We ran r2SCAN+rVV10 on a SrN6(001)/magnesium oxide (100) stack and found that its work of separation is 0.415 J/m², its shortest distance across is 2.33 Å and its interface dipole is 0.683 eV.
When a ruthenium monosilicide (100)/Ag2BaGeS4(001) stack is calculated with r2SCAN+rVV10, the work of separation is 1.36 J/m², the shortest distance across is 2.33 Å and the interface dipole is 0.0141 eV.
We ran r2SCAN+rVV10 on a HgCdO2(010)/hexagonal molybdenum ditelluride (0001) stack and found that its work of separation is 0.438 J/m², its shortest distance across is 3.14 Å and its interface dipole is 0.219 eV.
When a titanium disilicide (001) (Cmcm)/cubic tantalum nitride (100) stack, coincidence cell 2 is calculated with r2SCAN+rVV10, the work of separation is 2.24 J/m², the shortest distance across is 2.10 Å and the contact potential is 1.47 eV.
When an indium antimonide (110)/scandium disilicate (010) stack is calculated with r2SCAN+rVV10, the work of separation is 0.450 J/m², the shortest distance across is 2.29 Å and the interface dipole is 1.12 eV.
We ran r2SCAN+rVV10 on P-3m1 CaMg2Sb2(0001) on I-42d CuGaSe2(110) and found that its work of separation is 0.700 J/m², its shortest distance across is 2.51 Å and its interface dipole is -1.29 eV.
We ran r2SCAN+rVV10 on R-3m RbYS2(10-14) on F-43m CdS(110) and found that its work of separation is 0.681 J/m², its shortest distance across is 2.59 Å and its interface dipole is -1.75 eV.
When a copper(110)/platinum diarsenide (110) stack, coincidence cell 2 is calculated with r2SCAN+rVV10 (remark: this method failed a lab check: work of separation), the work of separation is 2.39 J/m².